First-principles data

transition-state theory on rev-vdW-DF2//r2SCAN+rVV10 (no better than guessing on published processes) gives the initial uptake of MoCl5 after the inhibitor (dimethylamino)trimethylsilane (100 Pa; a layer with a one-molecule gap in each cell wherever it stays) on bare Mo(110) versus amorphous Si3N4 with 4.3 NH2 and 4.3 NH per nm² (precursor at 10 Pa) (remark: this method missed its lab check on sticking probabilities; first steps on ideal surfaces, not a film's selectivity; one patch of a glass that a learned potential made; the slab has a lower form; this approach missed its lab check on selectivity; uptake on Mo(110) may be too high; uptake on Si3N4 may be too high) a log10 of the Mo(110)/Si3N4 uptake rate ratio at 250 °C of 0.0 and a log10 of the Mo(110)/Si3N4 uptake rate ratio at 400 °C of 0.5.